First-principles data

RPBE//rev-vdW-DF2 predicts that cyclo-CCH(O)CHCHCH adsorbed on Ru(10-15) (remark: the same calculation in rev-vdW-DF2 missed its lab check) has a formation energy (against H2O(g), CH4(g) and H2(g)) of 7.01 eV.

RPBE//rev-vdW-DF2 gives Mo(N(CH3)2)* on Si-terminated Mo3Si(110) (remark: the same calculation in rev-vdW-DF2 missed its lab check) a formation energy (against Mo(s), CH4(g), NH3(g) and H2(g)) of 2.73 eV.

r2SCAN+rVV10//rev-vdW-DF2 predicts that Al(N(CH3)2)(C2H5)* on Al/Sc-terminated Al3Sc(111) (remark: the same calculation in rev-vdW-DF2 missed its lab check) has a formation energy (against Al(s), CH4(g), NH3(g) and H2(g)) of 1.85 eV.

r2SCAN+rVV10//rev-vdW-DF2 gives H adatom on Rh(111) already carrying 6.0 N atoms/nm² (1.01 nm² cell) (remark: the same calculation in rev-vdW-DF2 missed its lab check on clean surfaces; the layer rearranges into a lower form than its reference; the slab's lower magnetic state isn't used) a formation energy (against H2(g)) of -0.42 eV and a change in adsorption energy from the clean surface (positive if weaker) of 0.22 eV.